DFT results

- MoF6 adsorbed on bare Al(111), coverage 0.91 per nm², intact: r2SCAN+rVV10 (remark: at best metastable, as a reacted form is lower in r2SCAN+rVV10) deformation energy of the surface 0.19 eV, deformation energy of the adsorbate 3.05 eV, interaction energy of the deformed adsorbate and surface -6.88 eV, nonlocal dispersion term of the adsorption energy -0.23 eV
- bare (10-10)-oriented AlN surface, ordered monolayer of the thiol C11H24OS (R-SH → RS* + H*, R = 11-hydroxyundecyl, H* on a surface anion), molecular coverage 2.59 nm⁻², 2 per periodic cell: rev-vdW-DF2 (remark: not checked against measurements) reaction energy per molecule (from the uncoated surface and the gas, negative if favourable) -3.92 eV, reaction energy per area (from the uncoated surface and the gas, negative if favourable) -10.2 eV/nm²